DFT results

compound & space group & functional & result \\
\hline
Ti6C5 & C2/m & DFT-r2SCAN & CIE 1976 lightness 74; CIELAB red-green coordinate a* -1; colour coordinate b* 2; colour coordinate C* (CIELAB) 2 \\
MoTbO4Br & #2 & DFT-r2SCAN & ratio of bulk modulus to shear modulus 2.56; longitudinal sound velocity 4.00 km s⁻¹; transverse wave speed c_T 2.03 km s⁻¹; average acoustic velocity 2.27 km s⁻¹; Θ_D 260 K; κ_ph,min 0.66 W m⁻¹ K⁻¹ \\